DFT results

We ran r²SCAN+rVV10 on rev-vdW-DF2 geometries on an ordered monolayer of the thiol C8H18S (R-SH → RS* + ½ H2, R = octyl) on pristine tetragonal W2N (001), isostructural with β-Mo2N (surface density 5.46 molecules per nm², 1 in each cell) (remark: this kind of calculation missed its lab check; such changes were mostly too negative) and found that its work function change upon coating is -0.77 eV.